DFT results

Within PBEsol+D3(BJ), a (0 1 0)-oriented surface of BeZn3SeTe3 (Cm) (d_slab = 4.1 Å) is found to have an electron affinity of 2.61 eV. The (001) surface of CrB4 (Pnnm) (7.1 Å film) was studied in DFT-PBEsol, where its work function equals 4.79 eV. Within hybrid DFT (HSE06), a Zn dopant on an In site (Zn_{In}) in Mg2InGa (P4/mmm) (8.33% Zn doping) (remark: doubtful) is found to have a density of states within about 0.4 eV of the Fermi level of 0.306 states/eV per atom. Within DFT (LDA), a Mg dopant on a Bi site (Mg_{Bi}) in kawazulite (Bi2Te2Se) (1 in every 14 substituted) (remark: doubtful: it includes the strain energy of another functional's geometry) is found to have a substitution energy of -0.71 eV. A (0 1 0)-oriented surface of Ba2IrPdIn4 (Amm2) (d_slab = 6.8 Å) was studied in hybrid DFT (HSE06), where its calculated band gap equals 0.00 eV. Within DFT-PBEsol, a neutral vacancy on the S sublattice (V_{S}) (site 3 of 8) in Cd3Hg4ZnS8 (Pm) (32-atom supercell, elemental reference states) is found to have a defect formation energy of 1.60 eV. Within HSE12s, a (1 1 0)-oriented surface of MnAl (Pm-3m) (d_slab = 14.4 Å) is found to have a work function of 4.13 eV. Within DFT (LDA), ScMnFe4 (F-43m) is found to have a density of states within about 0.4 eV of the Fermi level of 1.242 states/eV per atom, a spin polarisation near the Fermi level of 14.59 % and a largest spin moment on one atom of 3.293 μB. Within DFT (r2SCAN), a neutral vacancy on the Ca sublattice (V_{Ca}) (next to 5 Al and 2 Si) in Ca4Al3Si (Pmm2) (periodic cell with 32 atoms) is found to have a density of states within about 0.4 eV of the Fermi level of 0.558 states/eV per atom. Within DFT (LDA), Hf substituting for Ga in spinel ZnGa2O4 (Fd-3m) (1 in 8) is found to have a calculated widest gap near the Fermi level of 2.364 eV and a calculated gap between filled and empty levels of 0.000 eV. Au substituting for Pd (site 1 of 4) in Pt3Pd7 (P-1) (1 in 21) was studied in r2SCAN+SOC, where its density of states within about 0.4 eV of the Fermi level equals 1.457 states/eV per atom. N substituting for O (site 1 of 2) in NaBaBO3 (C2/m) (1 in 24) was studied in r2SCAN+D4, where its net spin moment of the cell equals 1 μB and its largest spin moment on one atom equals 0.485 μB. A (1 0 0)-oriented surface of In2BP3 (I-4m2) (d_slab = 7.5 Å) was studied in sX-LDA, where its ionization potential equals 4.83 eV. Within DFT (r2SCAN), YSc2GaN4 (Pm) is found to have a lattice constant a of 4.859 Å, a lattice constant b of 3.584 Å and a lattice constant c of 6.408 Å. Within r2SCAN+rVV10, Te substituting for As (site 4 of 4) in In6GaP3As4 (R3m) (1 in 16) (remark: doubtful: it includes the strain energy of another functional's geometry) is found to have a substitution energy of 0.64 eV. A S dopant on a Br site (S_{Br}) (3-fold site) in Cs3Li2Br5 (Cm) (1 in every 15 substituted) was studied in DFT-PBEsol, where its net spin moment of the cell equals 1 μB and its largest spin moment on one atom equals 0.538 μB. Within rMS-RPBEl, a (1 0 0)-oriented surface of CoNi3Al3 (Imm2) (d_slab = 6.6 Å) (remark: doubtful) is found to have a density of states within about 0.2 eV of the Fermi level of 0.722 states/eV per atom. Within optB88-vdW, a neutral vacancy on the Ta sublattice (V_{Ta}) in TaNb2WS8 (P-6m2) (48-atom supercell, elemental reference states) (remark: doubtful: it includes the strain energy of another functional's geometry) is found to have a defect formation energy of 5.30 eV. A (1 1 0)-oriented surface of Pt4Pd5Zn4 (I4/m) (d_slab = 13.7 Å) was studied in DFT (r2SCAN), where its calculated band gap equals 0.00 eV. A Sb dopant on a Se site (Sb_{Se}) in Na3NbS2Se2 (Fmm2) (1 in every 8 substituted) was studied in hybrid DFT (HSE06), where its calculated widest gap near the Fermi level equals 0.817 eV, its calculated gap between filled and empty levels equals 0.725 eV, its net spin moment of the cell equals 1 μB and its largest spin moment on one atom equals 0.467 μB. Ta2Ir3Al3 (P-4m2) was studied in SOGGA, where its density of states within about 0.4 eV of the Fermi level equals 0.641 states/eV per atom. Within N12, Si substituting for Al in Cs2AlF5 (P4/mmm) (1 in 4) (remark: doubtful) is found to have a net spin moment of the cell of 0.000 μB and a largest spin moment on one atom of 0.000 μB. YBiNb2O8 (I-4) was studied in DFT-PBEsol, where its energy of formation equals -2.75 eV per atom. HfNb2Mo8 (C2/m) was studied in DFT (r2SCAN), where its shortest distance between two atoms equals 2.711 Å. A (0 0 1)-oriented surface of HfVO4 (P21/c) (d_slab = 9.7 Å) was studied in DFT (r2SCAN), where its ionization potential equals 5.53 eV. Within DFT (LDA), a slab cut parallel to the (11-20) plane of ZrAuGa (thickness ~9 Å, Zn replacing the outermost Au atoms) is found to have a work function of 4.30 eV. Within MACE-MPA-0 (machine-learned potential), MnPdS2 (R-3m) is found to have a volume of 16.8 Å³ per atom. A neutral vacancy on the Mo sublattice (V_{Mo}) in Mo6IrCu (Pm-3) (32-atom supercell, elemental reference states) was studied in PET-OMat-S (machine-learned potential), where its defect formation energy equals 2.58 eV. Within DFT-PBEsol, a (11-20)-oriented surface of Mg5Zn (P-6m2) (d_slab = 4.7 Å) (remark: doubtful) is found to have a density of states within about 0.2 eV of the Fermi level of 0.604 states/eV per atom. Within mBEEF, a Si dopant on a B site (Si_{B}) in Tl3BO3 (P63/m) (1 in every 4 substituted) (remark: doubtful: it includes the strain energy of another functional's geometry) is found to have a substitution energy of 1.24 eV. Within DFT (LDA), W3MoC2 (P2/m) is found to have a density of states within about 0.4 eV of the Fermi level of 0.517 states/eV per atom. Within HSEsol, a Sb dopant on a P site (Sb_{P}) (site 6 of 6) in InGa2AlP4 (Amm2) (1 in every 16 substituted) is found to have a calculated widest gap near the Fermi level of 1.818 eV and a calculated gap between filled and empty levels of 1.818 eV.